Computed values

With HSE06, we obtain for Ca5N2SeS (Cm) a mean first-shell distance at the Ca site of 2.483 Å.